Calculated properties

the transition state of the gas-phase oxidative addition Ir(hfac)(CO)2 + CH3CH2I → Ir(C2H5)(hfac)I(CO)2, singlet path; hfac: hexafluoroacetylacetonate by ωB97X-D3(BJ) → breaking C–I bond length 2.55 Å, C–I Mayer BO (bond being broken) 0.61, length of the forming Ir–C bond 2.62 Å, Ir–C Mayer bond order (forming bond) 0.34, length of the forming Ir–I bond 2.60 Å, Ir–I Mayer bond order (forming bond) 0.65